formula  space group  case  method  result  experiment
NiRhMg2Sb2  #72  -  DFT (r2SCAN)  cell length a 6.089 angstrom; b lattice parameter 12.41 angstrom; c-axis lattice parameter 6.005 angstrom; ρ_calc 6.643 g cm⁻³; avg. NN distance rNN 2.663 angstrom; shortest interatomic distance d_min 2.603 angstrom  -
disodium calcium diphosphate  #2  Si_P defect (site 2 of 2), 1 in 8  hybrid DFT (HSE06)  cell length a 5.418 angstrom; b lattice parameter 7.205 angstrom; c-axis lattice parameter 8.944 angstrom; avg. dopant–NN distance (4 neighbors) 1.620 angstrom; volume change per atom 1.025 %  -
GaSi3C3N  Pm  In substituting for Ga, 1 in 4  DFT (r2SCAN)  cell length a 5.106 angstrom; b lattice parameter 3.107 angstrom; c-axis lattice parameter 5.405 angstrom; avg. dopant–NN distance (4 neighbors) 2.141 angstrom; volume change per atom 1.917 %  -
SrCu2O3  Cmmm  C substituting for O (6-fold site), 5.56% C  DFT (r2SCAN)  cell length a 3.961 angstrom; b lattice parameter 11.37 angstrom; c-axis lattice parameter 3.579 angstrom; avg. dopant–NN distance (2 neighbors) 1.804 angstrom; volume change per atom 1.832 %  -
TiAu12Ag3  P4/mmm  -  DFT (r2SCAN)  cell length a 4.123 angstrom; c-axis lattice parameter 16.39 angstrom  -
B2 FeCo  -  Zn_Fe defect, 1 in 16  DFT (r2SCAN)  cell length a 2.838 angstrom; avg. dopant–NN distance (8 neighbors) 2.500 angstrom; volume change per atom -0.027 %  -
GaTi3N  #166  -  DFT (PBEsol)  cell length a 5.756 angstrom; c-axis lattice parameter 7.029 angstrom; ρ_calc 5.616 g cm⁻³; avg. NN distance rNN 2.201 angstrom; average distance from Ga to its 12 nearest neighbors 2.875 angstrom  -
Bi5La3Mg  #193  Ge_Bi defect (8-fold site), 1 in 20  DFT (r2SCAN)  cell length a 9.804 angstrom; c-axis lattice parameter 6.583 angstrom; avg. dopant–NN distance (8 neighbors) 3.328 angstrom; volume change per atom -1.131 %  -
W3TaS2Se6  #156  As_S defect (site 2 of 2), 1 in 6  r2SCAN+D3(BJ)  cell length a 3.316 angstrom; c-axis lattice parameter 25.57 angstrom; avg. dopant–NN distance (3 neighbors) 2.535 angstrom; volume change per atom 0.292 %  -
rock-salt GaAs  Fm-3m  -  DFT (r2SCAN)  cell length a 5.331 angstrom; ρ_calc 6.340 g cm⁻³; avg. NN distance rNN 2.666 angstrom; average distance from As to its 6 nearest neighbors 2.666 angstrom  GaAs (zincblende, F-43m): density = 5.32 g/cm³ (300 K)
Al2MgGeO6  #15  Ag_Mg defect, 1 in 4  hybrid DFT (HSE06)  cell length a 8.767 angstrom; b lattice parameter 10.37 angstrom; c-axis lattice parameter 5.577 angstrom; avg. dopant–NN distance (6 neighbors) 2.383 angstrom; volume change per atom 1.840 %  -
AlTi4N3 MAX phase  -  Ca_Ti defect (3-fold site), 3.12% Ca  DFT (r2SCAN)  cell length a 2.992 angstrom; c-axis lattice parameter 23.52 angstrom; avg. dopant–NN distance (3 neighbors) 2.278 angstrom; volume change per atom 1.335 %  -
GeAs2Te4  Cm  -  r2SCAN+rVV10  cell length a 7.081 angstrom; b lattice parameter 4.076 angstrom; c-axis lattice parameter 13.77 angstrom; ρ_calc 6.212 g cm⁻³; avg. NN distance rNN 2.836 angstrom; average distance from Ge to its 3 nearest neighbors 2.778 angstrom  GeAs2Te4 (trigonal, R-3m): density = 6.26 g/cm³ (X-ray density)
Ni3C  P6322  -  DFT (r2SCAN)  cell length a 4.541 angstrom; c-axis lattice parameter 4.279 angstrom; ρ_calc 8.174 g cm⁻³; avg. NN distance rNN 1.872 angstrom; shortest interatomic distance d_min 1.872 angstrom  Ni3C (trigonal, R-3c): density = 7.957 g/cm³
Ag4TeO4S  P213  Sn substituting for S, 1 in 4  DFT (r2SCAN)  cell length a 8.801 angstrom; avg. dopant–NN distance (4 neighbors) 1.955 angstrom; volume change per atom 2.065 %  -
GeSi11  R3  -  DFT (r2SCAN)  cell length a 6.657 angstrom; c-axis lattice parameter 19.08 angstrom  -